- H-terminated Si(001)-(2×1) under −1.5% in-plane strain, reaction PH3(g) + H* → PH2* + H2(g) (exchange with a surface group; the two bonds swap partners) at a surface Si atom, cell cross-section 2.29 nm² parallel to the surface: RPBE//r²SCAN+rVV10 (remark: not checked against measurements) adsorption energy before reaction (negative if bound) 0.22 eV, overall reaction energy, from separated reactants to separated products -0.05 eV, reaction energy excluding product desorption (separated reactants to adsorbed products) -0.04 eV, desorption energy of the gaseous product -0.01 eV
- Ge(001)-(2×1):H surface, apart from the reacting sites, reaction SiH2Cl2(g) → SiH2Cl* + Cl* (dissociative adsorption; SiH2Cl goes to the Ge atom and Cl to the Si atom) at the two atoms of one dimer (bare Ge and bare Si), cell cross-section 2.56 nm² parallel to the surface: r²SCAN+rVV10 (remark: not checked against measurements) adsorption energy before reaction (negative if bound) -0.38 eV, ΔE_rxn from the separated reactants to the product -2.02 eV
- α-quartz SiO2(0001) with 9.7 geminal silanols per nm², etch step (*O)2SiF(OH) + HCl(g) → (*O)2SiClF + H2O(g) (HCl replacing OH), 1.44 nm² cell: RPBE//r²SCAN+rVV10 (remark: not checked against measurements) reactant adsorption energy (negative if bound) -0.02 eV, energy of the separated products relative to the separated reactants 0.67 eV, final-state energy relative to the separated reactants (products still adsorbed) 0.52 eV, desorption energy of the gas-phase product 0.16 eV
- hydroxylated m-HfO₂(001) with 7.6 bridging OH groups per nm², reaction O-H* + ZrCp(NMe2)3 → O-Zr(C5H5)(NMe2)2* + HNMe2 (first ligand exchange), cell cross-section 1.06 nm² parallel to the surface: HSE06-D3(BJ)//r²SCAN+rVV10 (remark: not checked against measurements) adsorption energy before reaction (negative if bound) -1.57 eV, overall reaction energy, from separated reactants to separated products -2.14 eV, energy of the separated products relative to the separated reactants, at the best site found -2.61 eV, reaction energy excluding product desorption (separated reactants to adsorbed products) -1.82 eV
- Br-terminated Ge(100)-(2×1) (one Br per dimer atom), etch step (*Ge)2(*GeBr)GeBr + Br2(g) → (*Ge)2GeBr2 + *GeBr2 (Br2 breaking the Ge-Ge dimer bond), computational cell spanning 1.28 nm² in the surface plane: HSE06-D3(BJ)//r²SCAN+rVV10 with a ωB97M-V cluster correction (remark: not checked against measurements) reactant adsorption energy (negative if bound) -0.22 eV, reaction energy ΔEr (product relative to isolated reactants) -0.45 eV
- clean Al(111), etch step SF6(g) → 3 F (each on 1 Al) + SF3 (near the surface, with no covalent bond to it), where the SF3 is held as a cation (SF6 breaking its S-F bond), simulation cell with a 1.10 nm² cross-section parallel to the surface: rev-vdW-DF2//r²SCAN+rVV10 (remark: not checked against measurements) adsorption energy before reaction (negative if bound) -0.18 eV, ΔE from the separated reactants to the product -5.08 eV
- amorphous InGaZnO₄ with a surface OH concentration of 6.9 per nm², reaction O-Si(SiCl3)Cl2* + H2O → O-Si(SiCl3)Cl(OH)* + HCl (co-reactant's ligand exchange; following O-H* + Si2Cl6 → O-Si(SiCl3)Cl2* + HCl; the grafted Si is bonded to one O of the surface; SiCl3 = trichlorosilyl), cell cross-section 1.16 nm² parallel to the surface: ωB97M-V//r²SCAN+rVV10 (remark: not checked against measurements; one patch of a glass that a learned potential made) adsorption energy before reaction (negative if bound) -0.71 eV, overall reaction energy, from separated reactants to separated products -0.15 eV, energy of the separated products relative to the separated reactants, at the best site found -0.31 eV, reaction energy excluding product desorption (separated reactants to adsorbed products) -0.42 eV, desorption energy of the gaseous product 0.28 eV
- amorphous Al₂O₃ (7.2 F nm⁻²), ligand transfer F* + Sn(acac)2 → acac* + SnF(acac), which hands acac to a top Al atom (originally bonded to 2 O and 2 F), simulation cell with a 1.11 nm² cross-section parallel to the surface: RPBE//r²SCAN+rVV10 (remark: not checked against measurements; one patch of a glass that a learned potential made; the surface is metastable, as it has a lower form) adsorption energy before reaction (negative if bound) -0.28 eV, net reaction energy including product desorption, relative to the separated reactants -0.51 eV, E(adsorbed products) − E(separated reactants) 0.00 eV, product desorption energy -0.51 eV, energy of the separated products relative to the separated reactants, in the most stable surface configuration found -0.37 eV
- Cl-covered Si(001)-2×1, with one C atom just under the site, reaction GeH4(g) + Cl* → H* + GeH3Cl(g) (exchange with a surface group; the two bonds swap partners) at a surface Si atom, 2.36 nm² cell: HSE06-D3(BJ)//r²SCAN+rVV10 (remark: not checked against measurements) adsorption energy before reaction (negative if bound) -0.20 eV, overall reaction energy, from separated reactants to separated products 0.23 eV, reaction energy excluding product desorption (separated reactants to adsorbed products) -0.08 eV, desorption energy of the gaseous product 0.30 eV
- hydroxyl-terminated hexagonal La₂O₃(0001) with a surface OH density of 10.0 nm⁻², reaction O-H* + AlMe2(OiPr) → O-AlMe(OiPr)* + CH4 (first ligand exchange), cell cross-section 1.20 nm² parallel to the surface: ωB97M-V//r²SCAN+rVV10 (remark: not checked against measurements) adsorption energy before reaction (negative if bound) -2.95 eV, overall reaction energy, from separated reactants to separated products -3.59 eV, energy of the separated products relative to the separated reactants, at the best site found -3.80 eV, reaction energy excluding product desorption (separated reactants to adsorbed products) -3.84 eV, desorption energy of the gaseous product 0.25 eV
- otherwise H-covered diamond(001)-2×1, reaction H(g) + CH3* → CH2* + H2(g) (abstraction by a radical) at a surface C atom, C-H at a neighbouring site, 1.01 nm² periodic surface cell: RPBE//r²SCAN+rVV10 (remark: not checked against measurements) adsorption energy before reaction (negative if bound) 0.08 eV, overall reaction energy, from separated reactants to separated products -0.35 eV, reaction energy excluding product desorption (separated reactants to adsorbed products) -0.34 eV, desorption energy of the gaseous product -0.02 eV
- uncovered monoclinic ZrO₂ (1̄11), ligand transfer O* + SF4 → O-SF3* + F*, which hands F to a top Zr atom (originally bonded to 6 O), simulation cell with a 1.33 nm² cross-section parallel to the surface: ωB97M-V//r²SCAN+rVV10 (remark: not checked against measurements) adsorption energy before reaction (negative if bound) -0.83 eV, ΔE from the separated reactants to the product -1.88 eV, reaction energy relative to the separated reactants, at the most favorable site found -1.97 eV